CH$_{2}$CH$_{2}$OH adsorbate on Ru(0001) with a preadsorbed Me-amd density of 3.1 nm⁻², 1.59 nm² cell, Me-amd: N,N'-dimethylacetamidinate by rev-vdW-DF2 (remark: this method missed its lab check on clean surfaces; the clean surface's cell may differ in width) => E$_{ads}$ − E$_{ads}$(clean surface), positive if weaker 1.09 eV
H$_{2}$O$_{2}$ adsorbate on Ir(111) precovered with ethylcyclopentadienyl at an areal density of 1.9 nm⁻², 1.61 nm² cell by r²SCAN+rVV10//rev-vdW-DF2 (remark: the same calculation in rev-vdW-DF2 missed its lab check on clean surfaces; the clean surface's cell may differ in width; it binds differently on the clean surface) => E$_{ads}$ − E$_{ads}$(clean surface), positive if weaker -0.05 eV